{"formula": "orthorhombic (Pca2_1) ZrO2(111) ferroelectric capacitor with Ru(0001) electrodes at zero bias", "case": "6 cation planes thick, hcp Ru strained to fit the film, abrupt single-domain model, polarization counted from cubic fluorite, with 1/2 O removed for each outermost cation at its top interface, polarized away from the top interface, at the interface that the polarization points away from", "xc": "r²SCAN+rVV10", "remark": "not checked against measurements", "distance from the film's outermost cations to the electrode's first plane [Å]": 2.59, "buckling of the electrode's first plane [Å]": 0.17, "Bader charge of the nearer half of the electrode [e/nm²]": -2.19, "mean Bader charge of the film's outermost O [e]": -1.27, "greatest height of the film's O beyond its outermost cations [Å]": 0.55}